| Compound | Symmetry | Case | Functional | Remark | Formation energy of the most stable exchange antisite pair [eV] |
|---|---|---|---|---|---|
| YCo3Ni2 | P6/mmm, no. 191 | - | r²SCAN | - | 0.07 |
| Rb2Ag2ZrSe4 | C222, no. 21 | - | r2SCAN+rVV10 | - | 2.10 |
| Al2Te2Se | Cc, no. 9 | elements: metals | r²SCAN | - | 4.70 |
| orthorhombic NiGe | Pnma | elements: metals | PBEsol | another defect is cheaper | 2.54 |
| LaBi3Te6 | P2_1/m, no. 11 | - | r²SCAN | - | 0.48 |
| Y2AlSi2 | Immm, no. 71 | - | r²SCAN | - | 1.18 |
| ZnSc2S4 thiospinel | - | - | r²SCAN | - | 1.62 |
| Y3NiAl3Ge2 | P-62m, no. 189 | - | r²SCAN | - | 1.21 |